Calculated properties

Q: What does SOGGA11 give for orthorhombic ordered Ti0.25Zr0.75N in Pmmm?
A: The formation energy is -1.79 eV atom⁻¹.

Q: What does r2SCAN+rVV10 give for cubic In3NbS4 in I-43m?
A: The electron effective mass m* is 0.66 m0.

Q: What does GGA-PBEsol give for TaP in I41md (-1.6% uniaxial strain along [110])?
A: The atomic volume is 15.3 Å³/atom.

Q: What does GGA-PBEsol give for Cu3Au-type Pd3Sn?
A: The cell parameter a is 3.975 Å, the ρ is 11.58 g/cc, the average nearest-neighbor distance is 2.811 Å and the mean interatomic distance between palladium and its 12 nearest neighbouring atoms is 2.811 Å.
As measured, it has a = 3.97 Å (cubic (fcc)).

Task: estimate the PET-MAD-S 1.6 (machine-learned potential) result for cubic barium hexafluorostannate (BaSnF6) in Fm-3m (-0.8% (001) biaxial strain).
Answer: lowest ω_opt(Γ) (< 0 if imaginary) -34.52 1/cm

Q: What does GGA-PBEsol give for hexagonal WV4C5 in P-6m2 (remark: doubtful)?
A: The ρ(300 K) is 83.7 μΩ-cm.

Task: estimate the SCAN result for trigonal Ga4In2PSb5 in P3m1.
Answer: atomic volume 29.2 Å³/atom

Q: What does LAK give for CaIr2SiGe in I4mm?
A: The formation energy is -0.86 eV atom⁻¹.

Task: estimate the PET-OMat-S (machine-learned potential) result for orthorhombic TiTaPtAl5 in Pmm2.
Answer: lowest ω_opt(Γ) (< 0 if imaginary) 88.85 1/cm

Task: estimate the SevenNet-l3i5 (machine-learned potential) result for tetragonal ZrTa3C4 in I4/mmm.
Answer: arithmetic mean of the Voigt and Reuss shear moduli 160.4 GPa, Young's modulus E in the Hill approximation 408.1 GPa, second-order elastic constant C11 603.9 GPa, second-order elastic constant C12 144.5 GPa, second-order elastic constant C13 139.7 GPa and second-order elastic constant C33 631.1 GPa

Q: What does GGA-PBEsol give for cubic VMg3Se4 in P-43m?
A: The lowest ω_opt(Γ) (< 0 if imaginary) is 62.81 1/cm.

Q: What does GGA-PBEsol give for rhombohedral Sc3In2Al2N7 in R-3m?
A: The formation energy is -1.15 eV atom⁻¹.

Q: What does optB88-vdW give for trigonal Zr2SSeTe2 in P3m1 (-0.8% uniaxial deformation along [11-20])?
A: The DOS within ~0.2 eV of EF is 0.525 states/eV per atom, the total energy per atom referenced to zero strain is 0.315 meV per atom and the uniaxial stress (tension positive) is -0.333 GPa.

Task: estimate the r2SCAN+SOC result for rhombohedral ScSb3Se2Te4 in R3m (remark: doubtful: the gap is so narrow that the bands may be crossed or inverted).
Answer: calculated minimum direct band gap 0.032 eV

Task: estimate the r²SCAN result for CuAu2 in C2/m (on the lattice of PdAu2) (remark: without LO-TO splitting).
Answer: highest phonon wavenumber at q = 0 (without LO–TO splitting) 141 1/cm

Q: What does r²SCAN give for monoclinic MgLa2TiO6 in C2/m (+1.2% uniaxial deformation along [001])?
A: The cell parameter a is 9.638 Å, the b is 5.523 Å, the c-axis lattice parameter is 5.660 Å, the ρ is 6.061 g/cc, the average nearest-neighbor distance is 2.056 Å and the d_min(Ti–first shell) is 1.960 Å.

Task: estimate the HISS result for C54 niobium disilicide.
Answer: DOS within ~0.2 eV of EF 0.177 states/eV per atom

Task: estimate the optB86b-vdW result for trigonal HfMo4Se10 in P-3m1 (at the lattice parameters of HfSn4Se10).
Answer: net magnetization 0.22 μ_B/atom

Task: estimate the LDA result for BaMg2AgZn in I4mm.
Answer: formation energy -0.18 eV atom⁻¹

Q: What does GGA-PBEsol give for tetragonal BiSeO in I4/mmm (remark: doubtful: the gap is so narrow that the bands may be inverted)?
A: The harmonic mean of the directional hole effective masses is 0.587 m0.

Q: What does SOGGA give for cubic Ca4Te3O in Pm-3m?
A: The electron effective mass m* is 0.32 m0.

Task: estimate the PET-OMAD-S (machine-learned potential) result for hexagonal W4GaC2As in P-6m2 (remark: doubtful: the cell is unstable against strain in DFT).
Answer: bulk elastic modulus 214 GPa

Task: estimate the GGA-PBEsol result for orthorhombic Ga3AlPBi2As in Pmm2.
Answer: atomic volume 26.2 Å³/atom

Task: estimate the HSE result for rhombohedral Ba2CuZn in R3m (at p = 3 GPa) (remark: without LO-TO splitting).
Answer: highest phonon wavenumber at q = 0 (without LO–TO splitting) 167 1/cm